DFT results

We ran PBE+D3(BJ) on Cd substituting for In (Cd_{In}) in InGaSe2 [P-3m1, trigonal] (1 in 8) (remark: doubtful: the moment doesn't fit the electron count, so bands are partly filled on this k-mesh) and found that its net spin magnetisation per cell is 0.554 μB and its largest local magnetic moment (spin contribution) is 0.030 μB.
When Br substituting for I (Br_{I}) (next to 3 Mn) in PbMnI4 [R-3m, rhombohedral] (1 in 16) is calculated with LDA, the net spin magnetisation per cell is 20 μB and the largest local magnetic moment (spin contribution) is 4.777 μB.